Calculated properties

Calculations on a (11-20)-oriented surface of CoNi2Si5W (No. 156) (slab thickness = 7.5 Å) with DFT (PBEsol) yield a work function of 4.88 eV.
Calculations on a (11-20) film of PtAg3 (about 8 Å thick ({110} on the underlying cubic axes), with Mg for the outermost Ag) with DFT (PBEsol) yield a mean distance to the nearest neighbour of 2.705 Å, a height between the outermost atoms of 7.220 Å and a distance from a replaced site to the nearest atom of the rest of the film of 2.592 Å.
Calculations on a two-dimensional structure of SeTeZr (No. 11) (2-layer) with optB88-vdW yield a work function of 5.13 eV.
Calculations on the (0001) surface of hcp Sn (P63/mmc) (10.6 Å film) with r2SCAN meta-GGA yield a work function of 4.25 eV. In experiments on Sn (phase not stated), the work function is 4.42 eV (polycrystal, less well substantiated, contact potential difference).
With HSE06 hybrid DFT, we obtain for Cd4MgS3Se2 (No. 160) a lattice constant a of 4.202 Å, a lattice constant c of 51.54 Å, a density of 4.601 g/cm³, a mean distance to the nearest neighbour of 2.549 Å and a shortest distance between two atoms of 2.447 Å.
With HSE06 hybrid DFT, we obtain for BaSr2O3 (Immm) a theoretical smallest direct gap of 3.942 eV.
With DFT (PBEsol), we obtain for a (110)-oriented surface of Co2SiZn (No. 225) (slab thickness = 3.9 Å) a surface energy of 2.00 J/m2.
With r2SCAN meta-GGA, we obtain for NiO5RaSr2 (No. 71) a density of states within about 0.4 eV of the Fermi level of 0.714 states/eV per atom and a largest spin moment on one atom of 0.268 μB.
With r2SCAN meta-GGA, we obtain for Mn5Co6Ge (Immm) a formation energy of -0.20 eV/atom.
With PBEsol+DMFT, we obtain for AlMn2Si (No. 123) a largest lasting moment of a d shell in the paramagnet of 0.971 μB and a largest instantaneous moment of a d shell of 2.089 μB.
Calculations on Lu2Cu2O5 (C2/m) with r2SCAN meta-GGA yield a mean distance from Lu to its 8 nearest neighbours of 2.382 Å.
With rVV10, we obtain for germanium incorporated on the indium sublattice (GeIn) in Bi2Te3-type In2Te3 (sublattice concentration 1/14) a lattice constant a of 4.378 Å, a lattice constant c of 28.95 Å, a mean distance from the doped site to its 6 nearest neighbours of 3.063 Å and a change in volume per atom of -0.510 %.